{"formula": "Cr1 O5 Sr1 V1", "sg": "C2/c, no. 15", "xc": "r²SCAN+U", "largest atomic moment [μB]": 2.26, "magnetisation [T]": 0.00, "lead of parallel spins over the best other order [meV per magnetic atom]": -44.6}
{"formula": "α-silver(II) fluoride", "xc": "r²SCAN+rVV10", "largest atomic moment [μB]": 0.48, "magnetisation [T]": 0.00, "lead of parallel spins over the best other order [meV per magnetic atom]": -46, "lab value": "ordered moment = 0.66 μB (orthorhombic, for Ag, 4.2 K)"}
{"formula": "Ni7Ga", "sg": "Fm-3m", "xc": "GGA-PBE", "largest atomic moment [μB]": 0.62, "magnetisation [T]": 0.42, "size of the spin polarisation at Fermi level [%]": 67, "lead of parallel spins over the best other order [meV per magnetic atom]": 15}
{"formula": "H2 Ni3 Pd4", "sg": "I-4m2, no. 119", "xc": "r²SCAN", "largest atomic moment [μB]": 1.02, "magnetisation [T]": 0.07, "size of the spin polarisation at Fermi level [%]": 5, "lead of parallel spins over the best other order [meV per magnetic atom]": -4.8}
{"formula": "Ca3 Mn4 O11 Sc2", "sg": "C2/m, no. 12", "xc": "r²SCAN+U", "largest atomic moment [μB]": 4.15, "magnetisation [T]": 0.00, "lead of parallel spins over the best other order [meV per magnetic atom]": -13}
{"formula": "CaLa4As2Te", "sg": "I4/mcm", "xc": "GGA-PBE", "largest atomic moment [μB]": 0.04, "magnetisation [T]": 0.02, "size of the spin polarisation at Fermi level [%]": 20}
{"formula": "Co2P (dicobalt phosphide)", "sg": "P4/nmm, no. 129", "xc": "r²SCAN+rVV10", "largest atomic moment [μB]": 1.07, "magnetisation [T]": 0.00, "size of the spin polarisation at Fermi level [%]": 0.0, "lead of parallel spins over the best other order [meV per magnetic atom]": -21}
{"formula": "Cl3 Mg2 Mn1 N1", "sg": "P3m1, no. 156", "xc": "r²SCAN", "largest atomic moment [μB]": 3.54, "magnetisation [T]": 0.00, "size of the spin polarisation at Fermi level [%]": 0.0, "lead of parallel spins over the best other order [meV per magnetic atom]": -494.4}
{"formula": "Co3Be4As", "sg": "R-3m", "xc": "r²SCAN", "largest atomic moment [μB]": 0.72, "magnetisation [T]": 0.00, "size of the spin polarisation at Fermi level [%]": 0.0, "lead of parallel spins over the best other order [meV per magnetic atom]": -6}
{"formula": "Na2BiRuO6", "sg": "R-3", "xc": "r²SCAN", "largest atomic moment [μB]": 1.58, "magnetisation [T]": 0.27}
{"formula": "Cl6 Cu1 Pd2", "sg": "P21/c, no. 14", "xc": "r²SCAN+rVV10", "largest atomic moment [μB]": 0.53, "magnetisation [T]": 0.00, "lead of parallel spins over the best other order [meV per magnetic atom]": -2.4}
{"formula": "Fe1 O6 V2", "sg": "Pnnm, no. 58", "xc": "r²SCAN", "largest atomic moment [μB]": 3.67, "magnetisation [T]": 0.52, "size of the spin polarisation at Fermi level [%]": 100, "lead of parallel spins over the best other order [meV per magnetic atom]": 7}